DFT results

Task: estimate the r2SCAN result for tetragonal Pd5 Sn1 Y1 [P4/mmm].
Answer: net spin moment 0.00 μB per atom

Q: What does G0W0 from r2SCAN give for tetragonal SiS$_{2}$ [I$\bar{4}$2d]?
A: The calculated energy difference between the lowest direct and fundamental quasiparticle gaps (G₀W₀ including spin–orbit coupling) is 0.13 eV.

Q: What does r2SCAN give for a (111)-oriented surface of pyrochlore Gd$_{2}$Mo$_{2}$O$_{7}$ (remark: on the first side of (111), next to Mo)?
A: The energy of dissociatively adsorbed H$_{2}$ with adjacent fragments, using the r²SCAN functional is -0.27 eV.

Q: What does r2SCAN+rVV10 give for tetragonal Al1 In1 Sb2 [P$\bar{4}$m2]?
A: The elastic shear modulus is 27 GPa and the Young's modulus E is 68 GPa.

Task: estimate the vdW-DF-cx result for orthorhombic Nb1 Te3 [Cmcm].
Answer: interlayer slip barrier per unit area 12.09 meV/Å² and interlayer sliding barrier (at the harder gap if there are two) 12.09 meV/Å²

Task: estimate the r2SCAN result for Ti2NiSi2 [C2/m].
Answer: crystal elongation from the Wulff construction 1.06, ECS flatness 1.054, proportion of the equilibrium particle surface occupied by the dominant facet type 14 %, area-averaged γ of the equilibrium crystal shape (ECS) 2.12 J m-2, formation energy at a particle size of 5 nm -0.576 eV per atom and Wadell sphericity of the Wulff polyhedron 0.96

Task: estimate the r2SCAN+rVV10 result for interstitial Al in Ga4SnSb2Te [I-42m] (remark: with one Ga atom pushed out of its site, may include the filling of a band, with the framework broken).
Answer: binding energy (BE) of one additional Al atom -1.88 eV

Task: estimate the r2SCAN+rVV10 result for rhombohedral I6 Li2 Tc1 [R$\bar{3}$].
Answer: effective mass of electrons 3.57 m_0